Q: What does DFT (PBEsol) give for SrNiF6 in R-3m?
A: The calculated E_gap is 1.34 eV.

Q: What does rVV10 give for TeOCl2 in Pca21?
A: The cell volume per atom is 22.5 Å3/atom.

Q: What does DFT (PBEsol) give for GaAlB2P4 in Amm2?
A: The polycrystalline longitudinal sound velocity is 8.282 km/s, the transverse acoustic velocity vT in polycrystalline form is 4.935 km/s and the Debye temperature (elastic) is 651.1 K.

Task: estimate the DFT (PBEsol) result for Al2ZrO5 in Cmcm (+1% biaxial strain in the (001) plane).
Answer: softest optical mode frequency at q = 0 (negative if unstable) 93.14 cm-1, ε∞ (isotropic average) 3.711 and directionally averaged long-wavelength refractive index 1.927

Q: What does PET-OMat-S (machine-learned potential) give for GaAlAsSb in R3m?
A: The softest optical mode frequency at q = 0 (negative if unstable) is 52.63 cm-1.

Task: estimate the r2SCAN+D3(BJ) result for LiAlSe2 in P-3m1.
Answer: electron effective mass m* 0.36 m0

Q: What does r2SCAN meta-GGA give for Li4AgCl5 in R3m (remark: without LO-TO splitting)?
A: The highest optical phonon frequency at Γ is 428 cm-1.

Task: estimate the HSE06 hybrid DFT result for Hf3SiC in Cmcm.
Answer: ΔEf -0.88 eV/atom

Task: estimate the r2SCAN+SOC result for CaAg5 in P6/mmm.
Answer: D(E) averaged from about 0.2 eV below to about 0.2 eV above EF 0.373 states/eV per atom

Q: What does HSE06 hybrid DFT give for Ba2HgP2 in I4/mmm?
A: The density ρ is 5.010 g/cm³, the mean nearest-neighbour distance is 2.687 Å, the lattice parameter a is 4.691 Å, the cell length c is 16.18 Å and the mean Ba-site bond distance (CN = 5) is 3.285 Å.

Q: What does r2SCAN meta-GGA give for RuSi4P4 in P1?
A: The softest optical mode frequency at q = 0 (negative if unstable) is 202.4 cm-1.

Task: estimate the r2SCAN meta-GGA result for In3Al2SbS6 in C2/m.
Answer: mean S-site bond distance (CN = 6) 2.866 Å

Q: What does r2SCAN meta-GGA give for CoCu5 in C2/m?
A: The cell volume per atom is 11.5 Å3/atom.

Task: estimate the DFT (PBEsol) result for BaAg2Ge3 in P6/mmm.
Answer: direction-averaged ωp 6.991 eV, basal-plane Drude plasma energy ħω_p 7.104 eV, unscreened plasma frequency along c 6.757 eV, orientation-averaged ρλ product 11.04 10⁻¹⁶ Ω m², ab-plane ρ × λ 10.88 10⁻¹⁶ Ω m² and ρλ along the c-axis 11.37 10⁻¹⁶ Ω m²

Task: estimate the HSE06 hybrid DFT result for NbTaSi2C4 in P3m1 (-1.6% uniaxial strain along [11-20]).
Answer: calculated E_gap 0.00 eV

Task: estimate the DFT (PBEsol) result for ZnLa2N2 in I4/mmm.
Answer: D(E) averaged from about 0.2 eV below to about 0.2 eV above EF 0.380 states/eV per atom, GH 63.90 GPa, Hill-averaged Young's modulus 160.1 GPa, C11 179.6 GPa, C12 89.17 GPa and C13 61.44 GPa